Computed values

Compound & System & Method & Remark & Reaction energy of the ligand's uptake [eV] \\
\hline
six-coordinated surface site of ScF$_{3}$(100) & reaction Sc* + F* + HCOOH(g) → Sc(HCOO)* + HF(g) at a top Sc atom (originally bonded to 6 F), cell area 1.62 nm² & HSE06-D3(BJ)//r²SCAN+rVV10 & not checked against measurements & -0.73 \\
amorphous form of HfOF$_{2}$ & reaction Hf* + pyridine(g) → Hf(py)* (py = pyridine) at a top Hf atom (originally bonded to 6 F), cell area 1.39 nm² & HSE06-D3(BJ)//r²SCAN+rVV10 & not checked against measurements; a state may be metastable; one site of one small amorphous model & -1.35 \\
CuCl (110) surface & reaction Cu* + NMe3(g) → Cu(NMe3)* at a top Cu atom (originally bonded to 3 Cl), cell area 1.60 nm² & HSE06-D3(BJ)//r²SCAN+rVV10 & not checked against measurements; the whole slab distorted, so it may not be the real surface & -0.89 \\
(010) surface of YF$_{3}$ with one extra YF$_{3}$ unit & reaction YCl2* + F* + SiCl4(g) → YCl3* + SiFCl3(g) at the added Y atom (originally bonded to 6 F), cell area 1.66 nm² & RPBE//r²SCAN+rVV10 & not checked against measurements; a state may be metastable & 0.04 \\